First-principles data

When amorphous As41Ge24Te27Se8 is calculated with r2SCAN+rVV10 (remark: a learned potential made the glass; this method failed its lab check; its conductivities tend to be low), the Allen-Feldman thermal conductivity (600 K) is 0.151 W/(m K). We ran r2SCAN+rVV10 on amorphous B72Si20C8 at 2.234 g/cm³ (remark: a learned potential made the glass; this method failed its lab check; its conductivities tend to be low) and found that its Allen-Feldman thermal conductivity (100 K) is 0.421 W/(m K), its Allen-Feldman thermal conductivity (150 K) is 0.653 W/(m K), its Allen-Feldman thermal conductivity (200 K) is 0.823 W/(m K), its Allen-Feldman thermal conductivity (250 K) is 0.943 W/(m K), its Allen-Feldman thermal conductivity (400 K) is 1.14 W/(m K) and its Allen-Feldman thermal conductivity (500 K) is 1.20 W/(m K). When glassy 67Al<sub>2</sub>O<sub>3</sub>-33Sc<sub>2</sub>O<sub>3</sub> (mol%) is calculated with r2SCAN+rVV10 (remark: a learned potential made the glass; this method failed its lab check; its conductivities tend to be low), the Allen-Feldman thermal conductivity (600 K) is 1.70 W/(m K). When glassy Hf<sub>0.5</sub>Mg<sub>0.26</sub>Al<sub>0.24</sub>O<sub>0.648</sub>N<sub>0.648</sub> is calculated with r2SCAN+rVV10 (remark: a learned potential made the glass; this method failed its lab check; its conductivities tend to be low), the Allen-Feldman thermal conductivity (100 K) is 0.363 W/(m K), the Allen-Feldman thermal conductivity (150 K) is 0.517 W/(m K), the Allen-Feldman thermal conductivity (200 K) is 0.638 W/(m K), the Allen-Feldman thermal conductivity (250 K) is 0.729 W/(m K), the Allen-Feldman thermal conductivity (400 K) is 0.881 W/(m K) and the Allen-Feldman thermal conductivity (500 K) is 0.929 W/(m K).